Computed values

compound  space group  case  method  remark  isotropic hyperfine parameter a for zirconium-91 [MHz]
monoclinic zirconium(IV) oxide  P2$_{1}$/c  nitrogen-nitrogen pair (NO–NO), charge +2, spin 1, on the O site with 3 Zr at a mean 2.09 Å and the O site with 3 Zr at a mean 2.09 Å, about C1 symmetry, nucleus: Zr with 6 O at 2.03 to 2.31 Å and 1 N at 2.35 Å, 3.13 Å from the atom with the most spin  r²SCAN on HSE06 geometries  the ground state is unsure; the isotropic part is numerically unsure by about 3 MHz; the isotropic part lacks core polarization; in a test radical the isotropic part was over 25% off the all-electron value  -19.9